First-principles data

* a-InGaZnO₄ cooled at a rate of 3 × 10¹² K/s, Ga atom (bonded to 4 O; 3.85 Å from the defect) at an O vacancy (charge +2; the missing O was bonded to 1 In, 1 Ga and 2 Zn; nearest metals Zn at 2.1 Å, Zn at 2.3 Å, In at 2.5 Å, Zn at 3.0 Å and Ga at 3.1 Å): DFT (r2SCAN) (remark: such values missed their lab check; a learned potential made the glass; includes a lasting rearrangement of the glass) ⁷¹Ga quadrupole coupling C_Q (eQV_zz/h) 7.4 MHz, electric field gradient asymmetry parameter 0.17